First-principles data

compound  space group  case  functional  remark  substitutional energy [eV]
rhombohedral In3Te4  R-3m  selenium at the tellurium position (3-fold site), 1 in 16  r2SCAN  doubtful: it includes the strain energy of another functional's geometry  -0.35